Simulation summary

Q: What does PBE give for an aluminum substitutional on silicon (AlSi) in stishovite (SiO2) in P42/mnm (on 1 of 16 sublattice sites)?
A: The energy of substitution is 0.69 eV.

Q: What does PBE+D3(BJ) give for Br substituting for Se (site 2 of 3) in HfSnSSe3 in P3m1 (16.7% Br) (remark: doubtful)?
A: The total spin magnetic moment of the cell is 0.465 Bohr magnetons and the largest local magnetic moment (spin contribution) is 0.224 Bohr magnetons.

Q: What does PBEsol give for CuRu in P4/mmm (remark: doubtful: the cell and its end members may not have kept one structure)?
A: The mixing energy relative to Cu and Ru in the Fm-3m structure is 336.5 meV per atom.

Q: What does optB86b-vdW give for a (10-10)-oriented slab of CV2 (approximately 10 Å thick)?
A: The calculated band gap Eg is 0.00 eV.

Q: What does PBE give for the (110) surface of Ru2IrNi2Al5 in P4mm (4.2 Å film)?
A: The DOS near EF (about ±0.2 eV) is 0.951 states/eV per atom.

Task: estimate the PBE+D3(BJ) result for ZnCdHg2I8 in I-42m.
Answer: mass density 5.643 g cm⁻³, average nearest-neighbor distance ⟨dNN⟩ 2.750 angstrom, lattice parameter a 6.133 angstrom, c 24.94 angstrom, Cd–neighbour distance averaged over the 4 closest atoms 2.821 angstrom and Zn–neighbour distance averaged over the 4 closest atoms 2.640 angstrom

Task: estimate the PBEsol result for the (111) cubic Mg2Sn surface (film thickness 11.7 Å).
Answer: valence band maximum below the vacuum level 3.43 eV

Task: estimate the rev-vdW-DF2 result for Bi substituting for Se (next to 2 Mo and 1 W) in WMoSe4 in Pmmn (6.25% Bi) (remark: doubtful: the moment doesn't fit the electron count, so bands are partly filled on this k-mesh).
Answer: total spin magnetic moment of the cell 0.727 Bohr magnetons and largest local magnetic moment (spin contribution) 0.094 Bohr magnetons

Q: What does PBE+D3(BJ) give for a neutral vacancy on the vanadium sublattice (v_V) in VSe2 in P-3m1 (simulation box of 24 atoms)?
A: The DOS near EF (about ±0.4 eV) is 0.653 states/eV per atom, the electron spin polarization in an energy window around EF is 3.64 %, the total spin magnetic moment of the cell is 2.113 Bohr magnetons and the largest local magnetic moment (spin contribution) is 0.531 Bohr magnetons.

Task: estimate the PBEsol result for WGeSi in I4mm.
Answer: mean atomic volume 14.1 A^3/atom

Task: estimate the PBE result for the (001) surface of rock-salt NaF in Fm-3m (9.4 Å film).
Answer: calculated smallest direct gap 5.630 eV
In the lab, bulk NaF (NaCl structure, Fm-3m) shows a band gap of 11.6 eV.

Task: estimate the PET-MAD-S 1.6 (machine-learned potential) result for the (11-20) InBPAs surface in P3m1 (film thickness 5.6 Å).
Answer: specific surface energy 0.47 J/m²

Task: estimate the PBE result for a silicon substitutional on arsenic (SiAs) in In2AsP in P-4m2 (on 1 of 8 sublattice sites).
Answer: calculated energy gap between occupied and unoccupied states 0.000 eV

Task: estimate the LDA result for YScSi3N4O3 in Cmm2 (remark: doubtful: it includes the strain energy of another functional's geometry).
Answer: formation energy referenced to the P-421m phases of Y2Si3N4O3 and Sc2Si3N4O3 3.593 meV per atom

Task: estimate the PBE result for the (111) facet of cubic diamond (C) (H-terminated 16.4 Å slab) (remark: doubtful).
Answer: calculated band gap Eg 4.34 eV
Experiment gives bulk C (diamond, Fd-3m) a band gap of 5.48 eV (CVD).

Task: estimate the PBEsol result for a (100)-oriented slab of Ti2SiGe (slab thickness of about 7 Å, surface indexed in the ordered cell).
Answer: work function 3.99 eV